Calculated properties

Calculations on MoCoNi2Si5 (I-4m2, No. 119) with PET-OMat-S (machine-learned potential) yield an elastic constant C44 of 66.42 GPa, a Poisson's ratio (Hill average) of 0.345, a longitudinal speed of sound in a polycrystal of 6.577 km/s, a transverse speed of sound in a polycrystal of 3.202 km/s and an elastic Debye temperature of 449.0 K.